Within r2SCAN+rVV10, Ba2PtBiN (space group P4/mmm) is found to have a heat of formation of -0.88 eV per atom.
monoclinic Ba2ZnGaN (space group P21/m) was studied in r2SCAN+rVV10, where its heat of formation equals -0.48 eV per atom.
Within DFT-r2SCAN, trigonal Sr6Pd2Au (space group P-31m) is found to have a heat of formation of -0.48 eV per atom.
Within r2SCAN+rVV10, orthorhombic Hg2In2ClF (space group Pmc21) is found to have a heat of formation of -0.93 eV per atom.
Within DFT-r2SCAN, tetragonal VPd6Sb (space group P4/mmm) is found to have a heat of formation of -0.33 eV per atom.
Within DFT-r2SCAN, rhombohedral TlBa2ReO6 (space group R-3) is found to have a heat of formation of -2.24 eV per atom.
Within DFT-r2SCAN, L21 HoAg2In is found to have a heat of formation of -0.42 eV per atom.
tetragonal TiV2Au (space group P42/mmc) was studied in DFT-r2SCAN, where its heat of formation equals -0.23 eV per atom.
Within DFT-r2SCAN, orthorhombic RuAuAl2 (space group Cmmm) is found to have a heat of formation of -0.54 eV per atom.
Within r2SCAN+rVV10, C16H12FNO2S (space group P-1) is found to have a heat of formation of -0.13 eV per atom.
orthorhombic MgAu8In2 (space group Immm) was studied in DFT-r2SCAN, where its heat of formation equals -0.24 eV per atom.
CuMnP2O7 (space group C2) was studied in r2SCAN+U, where its heat of formation equals -2.16 eV per atom.
Cr2P2O7 (space group C2/m) was studied in r2SCAN+U, where its heat of formation equals -2.33 eV per atom.
tetragonal CaC2 (space group I4/mmm) was studied in DFT-r2SCAN, where its heat of formation equals -0.14 eV per atom. In experiments on CaC2 (I4/mmm), the formation enthalpy is -59.8 kJ/mol (C11, 298 K).
hexagonal Sc5In4 (space group P63/mcm) was studied in DFT-r2SCAN, where its heat of formation equals -0.50 eV per atom.
tetragonal Ba5Pt2Ag (space group I4/mcm) was studied in DFT-r2SCAN, where its heat of formation equals -0.56 eV per atom.